Calculated properties

Task: estimate the r2SCAN+D3(BJ) result for a free-standing 2D crystal of ordered InSe0.5S0.5 in #186 (1 monolayer) (remark: doubtful).
Answer: ionisation energy 6.5 eV

Task: estimate the r2SCAN+D3(BJ) result for a free-standing 2D crystal of GeSSe in #156 (1 monolayer) (remark: doubtful).
Answer: ionisation energy 6.3 eV

Task: estimate the HSE06@PBE result for the (010) surface of NaLiO8Cl2 in Amm2 (10.2 Å film).
Answer: ionisation energy 9.0 eV

Task: estimate the HSE06 hybrid DFT result for the (010) surface of AgAlSSe in #9 (12.2 Å thick layer).
Answer: ionisation energy 6.5 eV

Q: What does PBE+D3(BJ) give for a sheet of Mo2TeS3 in Cm (2 layers) (remark: doubtful)?
A: The ionisation energy is 4.1 eV.

Q: What does HSE06@PBE give for a free-standing 2D crystal of ordered GaSe0.5S0.5 in #164 (layer count 4)?
A: The ionisation energy is 6.0 eV.

Q: What does r2SCAN meta-GGA give for the (110) surface of ordered Sc0.5Al0.5N in #123 (10.7 Å thick layer)?
A: The ionisation energy is 3.8 eV.

Q: What does rSCAN give for the (11-20) surface of Sc3C2F in #164 (9.9 Å thick layer)?
A: The ionisation energy is 3.5 eV.

In the lab, SnS2 (P-3m1) shows an ionisation energy of 6.54 eV.
Q: What does PBEsol+D3(BJ) give for a free-standing 2D crystal of 2H-tin(IV) sulfide in #164 (layer count 5)?
A: The ionisation energy is 6.6 eV.

Experimentally, SiO2 (amorphous) has an ionisation energy of 9.4 eV.
Q: What does DFT (PBE) give for the (010) surface of SiO2 in Pna21 (7.1 Å film)?
A: The ionisation energy is 8.0 eV.

Q: What does HSE06 hybrid DFT give for a free-standing 2D crystal of VCrBr6 (remark: doubtful: the cells may be in different spin or electronic states, so their differences needn't come from the stated change)?
A: The ionisation energy is 6.9 eV.

Task: estimate the DFT (PBE) result for the (11-20) surface of ordered Ga0.5In0.5Sb in #156 (4.5 Å thick layer).
Answer: ionisation energy 5.0 eV

Task: estimate the r2SCAN+D4 result for the (10-10) surface of MgCd2Zn3O6 in #157 (10.2 Å thick layer).
Answer: ionisation energy 5.9 eV

Q: What does HSE06@PBE give for the (100) surface of ordered PbS0.5Se0.5 in #129 (6.4 Å thick layer)?
A: The ionisation energy is 4.9 eV.

Q: What does HSE06 hybrid DFT give for a free-standing 2D crystal of Al2PN?
A: The ionisation energy is 5.1 eV.

Task: estimate the rev-vdW-DF2 result for a free-standing 2D crystal of ordered Sb2S0.5Se1.5Te in #8 (1 monolayer) (remark: doubtful).
Answer: ionisation energy 5.8 eV

Q: What does DFT (PBE) give for the (100) surface of ordered Ga0.5Al0.5N in #31 (6.3 Å thick layer)?
A: The ionisation energy is 5.8 eV.

Q: What does SCAN give for the (001) surface of Cd2P3Cl in C2/c (11.3 Å film)?
A: The ionisation energy is 5.3 eV.

Task: estimate the HSE06@PBE result for a (110) surface slab of thallous iodide (TlI) (~15 Å thick).
Answer: ionisation energy 5.7 eV

Q: What does DFT (PBEsol) give for the (100) surface of Mg3H2Cl4 in #139 (14.6 Å thick layer)?
A: The ionisation energy is 7.3 eV.

Q: What does r2SCAN meta-GGA give for the (11-20) surface of InGaNAs in #156 (7.5 Å thick layer)?
A: The ionisation energy is 5.3 eV.

Q: What does DFT (PBE) give for the (11-20) surface of rhombohedral lanthanum gallium oxide (8.4 Å thick layer)?
A: The ionisation energy is 6.1 eV.

Q: What does HSE06@PBE give for the (100) surface of GaAl2N2As in #4 (10.3 Å thick layer)?
A: The ionisation energy is 5.9 eV.

Task: estimate the DFT (PBEsol) result for the (010) surface of silver(I) sulfide (Ag2S) in #63 (13.9 Å thick layer).
Answer: ionisation energy 5.8 eV